DFT results

ωB97M-V//r2SCAN+rVV10 run on α-cristobalite SiO2(101) with 4.9 F atoms per nm², etch step (*O)2SiF2 + HF(g) + H2O(g) → (*O)SiF3 + *OH + H2O(g) (HF breaking the Si-O back bond, with H2O as the proton's relay; once the site has reacted with 1 HF), 1.63 nm² supercell (remark: r2SCAN+rVV10 missed its lab check on barriers) finished: activation energy from the adsorbed state = 0.76 eV, relative energy of the transition state, with the separated reactants as zero = -0.06 eV, reverse activation energy from the adsorbed products = 0.62 eV
HSE06-D3(BJ)//r2SCAN+rVV10 run on clean Si(001)-(2×1) apart from the reaction site, reaction B(C2H5)2* → BC2H5* + H* + C2H4(g) (β-hydride elimination; the group's β H atom goes to a surface Si atom that is two bonds from its site) at the two atoms of one dimer (Si-B(C2H5)2 and Si-H), 2.36 nm² supercell (remark: not checked against measurements; its electronic state is in doubt; the path was followed in a higher electronic state; the saddle covers only part of the step) finished: activation energy = 1.76 eV, reverse activation energy from the adsorbed products = 0.90 eV, energetic span of the reaction path, desorption included (largest rise from any state to a later one) = 2.58 eV